DFT results

CoNiGeSi (P2₁), -1% biaxial strain in the (100) plane
functional: PET-OMat-S (machine-learned potential)
cell volume per atom: 11.8 Å³/atom